C2N4O4S3 (C2/c), at 4.5 GPa | r2SCAN+rVV10 | electron effective mass m*: 2.26 m_e
Sc2AlN3 (Cm) | DFT (PBEsol) | electron effective mass m*: 0.56 m_e